Computed values

chromium copper telluride (CrCu3Te4) in P-43m, no. 215 was studied in MS-B86bl, where its ΔHf equals -0.09 eV atom⁻¹. hafnium molybdenum nitride (Hf2MoN3) in Immm, no. 71 was studied in DFT (r2SCAN), where its frequency of the lowest Γ-point optical mode (negative values denote imaginary frequencies) equals -109.5 cm^-1.